Computed values

Calculations on ZrTaFe2 [P4/mmm, no. 123] with DFT (PBEsol) yield a heat of formation of -0.21 eV per atom.

With SevenNet-0 (machine-learned potential), we obtain for Co2NiCu3Zn3Al3 [Cmm2, no. 35] a heat of formation of -0.29 eV per atom.

With DFT (r2SCAN), we obtain for Cs2VI3F [Immm] a heat of formation of -1.82 eV per atom.

With hybrid DFT (HSE06), we obtain for BaZn3Si [I4mm, no. 107] (remark: doubtful: it includes the strain energy of another functional's geometry) a heat of formation of -0.26 eV per atom.

Calculations on KTlS [P2_1/m, no. 11] with DFT (r2SCAN) yield a heat of formation of -0.90 eV per atom.

Calculations on MgK2ZnH4F2 [I4/mmm] with PET-MAD-S 1.6 (machine-learned potential) yield a heat of formation of -1.25 eV per atom.

With PET-MAD-S 1.6 (machine-learned potential), we obtain for Y3Sc3CuSi2 [P-62m, no. 189] a heat of formation of -0.53 eV per atom.

With SCAN, we obtain for Sc2HfIr2 [P-3m1, no. 164] a heat of formation of -1.04 eV per atom.

With DFT (r2SCAN), we obtain for HfZr2C [C2/c, no. 15] a heat of formation of -0.49 eV per atom.

Calculations on MgY2O4 [Cmce, no. 64] with DFT (PBEsol) yield a heat of formation of -3.25 eV per atom.

With DFT (r2SCAN), we obtain for AlSiCN [P3m1, no. 156] a heat of formation of -0.99 eV per atom.

Calculations on Ag2Ga2SSe3 [C2] with DFT (PBEsol) yield a heat of formation of -0.44 eV per atom.

With PBEsol+D3, we obtain for ordered Cs0.75K0.25Au [Pm-3m, no. 221] a heat of formation of 0.21 eV per atom.

With hybrid DFT (HSE06), we obtain for Sc2ZrO [Cmmm] a heat of formation of -1.52 eV per atom.

With SevenNet-0 (machine-learned potential), we obtain for Pb2SnF8 [C2/m] a heat of formation of -2.43 eV per atom.

With PET-MAD-S 1.6 (machine-learned potential), we obtain for YCu3Ga2 [Cmmm, no. 65] a heat of formation of -0.43 eV per atom.

Calculations on Al5P2As2N [R3m, no. 160] with PET-OMat-S (machine-learned potential) yield a heat of formation of -0.50 eV per atom.

Calculations on TaVMn4Ga2 [I4/mmm, no. 139] with MS0 (remark: doubtful) yield a heat of formation of -0.27 eV per atom.

Calculations on Au2Cu2SnSb [I4mm, no. 107] with DFT (PBEsol) yield a heat of formation of -0.08 eV per atom.

Calculations on MgHg2ZnTeS3 [Cm] with DFT (PBEsol) yield a heat of formation of -0.56 eV per atom.

With DFT (r2SCAN), we obtain for Mg2RuGa [P6_3/mmc, no. 194] a heat of formation of -0.21 eV per atom.

Calculations on Rh2CuSi [Fm-3m, no. 225] with r²SCAN+SOC yield a heat of formation of -0.57 eV per atom.

With LAK, we obtain for RbCO3 [R-3c, no. 167] (remark: doubtful: it includes the strain energy of another functional's geometry) a heat of formation of -1.46 eV per atom.

Calculations on ZnAl4Sb4S [R3m, no. 160] with PET-OMat-S (machine-learned potential) yield a heat of formation of -0.25 eV per atom.